First-principles data

When ZnCdGeSiO6 [R3] (+3% uniaxial strain along [0001]) is calculated with DFT (PBEsol), the energy relative to the unstrained cell is 4.130 meV/atom and the uniaxial stress, positive in tension is 3.927 GPa. When Fe2CoNi [P4mm] (+1.5% uniaxial strain along [110]) is calculated with MEAM (force field), the energy relative to the unstrained cell is 1.091 meV/atom and the uniaxial stress, positive in tension is 2.100 GPa. When the tantalum germanide Ta5Ge3 [I4/mcm] (-0.75% biaxial strain in the (001) plane) is calculated with PET-OMat-S (machine-learned potential), the energy relative to the unstrained cell is 2.230 meV/atom and the mean in-plane stress, positive in tension is -2.888 GPa. When Sb2Te3 [R-3m] (-1% biaxial strain in the (0001) plane) is calculated with PBE+D3(BJ), the energy relative to the unstrained cell is 1.447 meV/atom and the mean in-plane stress, positive in tension is -0.741 GPa.